{"formula": "BeMg2Te3", "sg": "Cmc21", "xc": "GGA-PBEsol", "remark": "doubtful: two programs disagree under PBEsol", "extinction coefficient at 589 nm": 0.000}
{"formula": "SnMn₂F₆", "sg": "P3̄1m", "xc": "MACE-MPA-0 (machine-learned potential)", "elastic constant C44 [GPa]": 25.06, "Poisson's ratio (Hill average)": 0.345, "longitudinal speed of sound in a polycrystal [km/s]": 4.876, "transverse speed of sound in a polycrystal [km/s]": 2.370, "elastic Debye temperature [K]": 313.5}